{"formula": "Mg migration along the Σ5 (210)[001] symmetric tilt grain boundary in fcc Al", "xc": "RPBE", "remark": "the same calculation in r2SCAN missed its lab check", "migration barrier of the Mg_Al–V_Al complex in the [001] direction [eV]": 0.80, "migration barrier of the Mg_Al–V_Al complex in the [1-20] direction [eV]": 0.95, "E_m(Mg_i) along [001], interstitial or interstitialcy [eV]": 0.98, "E_m(Mg_i) along [1-20], interstitial or interstitialcy [eV]": 1.17}